Relaxed structures from a DFT study of interstitial O at the asymmetric 35.4° grain boundary (1 -4 1)/(-11 -4 5) (Σ27) in fcc Ir

They can include metastable forms and reference structures, such as a clean host or a free molecule. Learned potentials proposed many of the starting structures, and made any amorphous part.

The boundary with its guests taken out again (Ir198), relaxed in r2SCAN:
198
Lattice="8.1564 0 -0.0026 2.7188 11.5349 -0.0025 0.2555 -1.6008 30.7449" pbc="T T T"
Ir 10.217 9.296 0.241
Ir 4.765 9.304 0.278
Ir 7.474 9.308 0.269
Ir 6.119 4.792 0.629
Ir 8.824 4.805 0.645
Ir 3.416 4.806 0.672
Ir 2.027 0.311 1.11
Ir 4.75 0.328 1.132
Ir 7.479 0.318 1.14
Ir 3.403 7.389 1.627
Ir 6.111 7.37 1.637
Ir 8.822 7.384 1.591
Ir 2.038 2.87 1.999
Ir 4.76 2.866 1.986
Ir 7.446 2.858 1.981
Ir 3.432 9.939 2.548
Ir 8.885 9.901 2.493
Ir 6.092 9.908 2.555
Ir 2.021 5.427 2.898
Ir 4.778 5.457 2.94
Ir 7.46 5.462 2.915
Ir 0.692 0.962 3.442
Ir 3.338 0.955 3.398
Ir 6.137 0.978 3.386
Ir 2.032 7.986 3.889
Ir 7.479 8.03 3.899
Ir 4.771 8.057 4.045
Ir 3.422 3.517 4.206
Ir 8.743 3.508 4.173
Ir 6.104 3.527 4.273
Ir 7.513 10.62 4.596
Ir 10.229 10.593 4.725
Ir 4.746 10.663 4.911
Ir 3.412 6.091 5.072
Ir 8.827 6.058 5.152
Ir 6.149 6.101 5.283
Ir 4.727 1.654 5.522
Ir 7.47 1.61 5.648
Ir 1.915 3.794 6.231
Ir 3.043 8.417 6.301
Ir 7.49 4.135 6.482
Ir 4.88 4.086 6.622
Ir 8.841 9.682 6.642
Ir 1.726 1.231 6.841
Ir 6.591 11.151 6.862
Ir 3.025 5.733 7.517
Ir 8.956 7.217 7.453
Ir 6.646 8.615 7.639
Ir 4.41 10.156 7.699
Ir 7.591 0.162 7.845
Ir 5.31 1.664 8.036
Ir 6.587 6.022 8.134
Ir 3.058 3.121 8.337
Ir 8.956 4.69 8.481
Ir 4.428 7.622 8.643
Ir 10.34 9.136 8.77
Ir 8.064 10.625 8.959
Ir 3.058 0.61 9.146
Ir 0.788 2.05 9.248
Ir 6.706 3.571 9.327
Ir 4.457 5.082 9.57
Ir 2.122 6.611 9.76
Ir 8.022 8.043 9.863
Ir 5.786 9.544 10.013
Ir 0.803 -0.492 10.13
Ir 6.691 1.018 10.255
Ir 4.463 2.511 10.499
Ir 2.169 4.006 10.66
Ir 8.03 5.514 10.805
Ir 5.799 6.983 10.906
Ir 3.517 8.492 11.074
Ir 9.402 9.981 11.213
Ir 4.434 -0.056 11.373
Ir 2.15 1.441 11.538
Ir 8.035 2.934 11.637
Ir 5.793 4.438 11.814
Ir 3.52 5.934 11.972
Ir 9.395 7.44 12.145
Ir 7.138 8.921 12.282
Ir 4.888 10.412 12.406
Ir 8.05 0.358 12.558
Ir 5.805 1.863 12.73
Ir 3.531 3.358 12.887
Ir 9.404 4.858 13.029
Ir 7.144 6.359 13.198
Ir 4.883 7.847 13.327
Ir 2.62 9.344 13.473
Ir 5.794 -0.695 13.646
Ir 3.514 0.802 13.778
Ir 1.237 2.295 13.926
Ir 7.151 3.793 14.101
Ir 4.884 5.279 14.23
Ir 2.612 6.782 14.385
Ir 8.503 8.282 14.556
Ir 6.237 9.775 14.697
Ir 1.248 -0.268 14.836
Ir 7.147 1.232 15.005
Ir 4.884 2.717 15.142
Ir 2.609 4.212 15.281
Ir 8.512 5.718 15.463
Ir 6.237 7.213 15.603
Ir 3.974 8.698 15.74
Ir 9.873 10.197 15.909
Ir 4.884 0.155 16.047
Ir 2.618 1.648 16.189
Ir 8.508 3.148 16.359
Ir 6.237 4.651 16.515
Ir 3.97 6.137 16.644
Ir 9.884 7.635 16.819
Ir 7.607 9.128 16.966
Ir 5.327 10.625 17.099
Ir 8.501 0.586 17.272
Ir 6.238 2.082 17.418
Ir 3.976 3.571 17.546
Ir 1.717 5.072 17.715
Ir 7.59 6.572 17.857
Ir 5.315 8.067 18.015
Ir 3.071 9.572 18.187
Ir 6.233 -0.483 18.339
Ir 3.983 1.009 18.463
Ir 1.726 2.49 18.599
Ir 7.601 3.996 18.773
Ir 5.328 5.492 18.93
Ir 3.086 6.996 19.108
Ir 8.971 8.489 19.206
Ir 6.687 9.986 19.372
Ir 1.719 -0.051 19.531
Ir 7.604 1.438 19.671
Ir 5.322 2.947 19.839
Ir 3.09 4.416 19.94
Ir 8.952 5.923 20.084
Ir 6.658 7.419 20.245
Ir 4.43 8.911 20.489
Ir 10.318 10.422 20.614
Ir 5.335 0.386 20.732
Ir 3.099 1.887 20.881
Ir 8.999 3.319 20.985
Ir 6.664 4.848 21.175
Ir 4.415 6.359 21.417
Ir 10.333 7.88 21.497
Ir 8.063 9.32 21.599
Ir 3.056 -0.696 21.786
Ir 0.781 0.794 21.975
Ir 6.693 2.308 22.102
Ir 2.165 5.239 22.264
Ir 8.063 6.809 22.408
Ir 4.534 3.908 22.61
Ir 5.811 8.266 22.709
Ir 3.529 9.767 22.9
Ir 6.711 -0.226 23.046
Ir 4.475 1.314 23.106
Ir 8.096 4.196 23.228
Ir 2.165 2.712 23.292
Ir 4.53 -1.221 23.883
Ir 9.395 8.699 23.904
Ir 2.279 0.248 24.103
Ir 6.24 5.844 24.122
Ir 3.631 5.795 24.262
Ir 8.078 1.513 24.443
Ir 9.206 6.136 24.513
Ir 3.651 8.32 25.097
Ir 6.394 8.276 25.223
Ir 4.972 3.829 25.462
Ir 2.294 3.871 25.593
Ir 7.709 3.839 25.673
Ir 6.375 -0.734 25.833
Ir 0.892 -0.663 26.02
Ir 3.607 -0.69 26.149
Ir 5.017 6.403 26.472
Ir 7.699 6.413 26.539
Ir 2.378 6.422 26.572
Ir 6.349 1.872 26.7
Ir 3.642 1.9 26.846
Ir 9.089 1.944 26.856
Ir 7.783 8.975 27.347
Ir 10.428 8.968 27.303
Ir 4.984 8.952 27.359
Ir 3.661 4.467 27.829
Ir 6.343 4.473 27.805
Ir 9.1 4.503 27.846
Ir 5.028 0.022 28.189
Ir 7.689 -0.009 28.197
Ir 2.235 0.029 28.252
Ir 9.082 7.06 28.746
Ir 3.675 7.072 28.764
Ir 6.361 7.064 28.759
Ir 7.718 2.541 29.118
Ir 5.01 2.56 29.107
Ir 2.298 2.546 29.154
Ir 3.642 9.612 29.605
Ir 6.371 9.602 29.613
Ir 9.093 9.619 29.635
Ir 2.297 5.124 30.1
Ir 5.002 5.138 30.116
Ir 7.705 5.123 30.073
Ir 0.903 0.634 30.503
Ir 3.647 0.622 30.476
Ir 6.356 0.626 30.467
